Simulation summary

a-InGaZnO4 (low density, 4.75 g/cc), O atom (bonded to 1 Ga and 2 Zn; 3.59 Å from the defect) at interstitial H (charge +1; as a hydroxyl; nearest metals Zn at 2.4 Å, In at 2.5 Å, Zn at 2.8 Å, Zn at 2.9 Å and Ga at 3.2 Å); r²SCAN (remark: not checked against measurements; a learned potential made the glass; includes a lasting rearrangement of the glass; without the cell's charged background, about 0.2 eV higher per unit of positive charge; with the core hole its sign may differ); initial-state O 1s binding-energy shift (relative to its element's mean in the defect-free film) -0.04 eV; initial-state O 1s binding-energy shift (relative to the same atom without the defect) 0.18 eV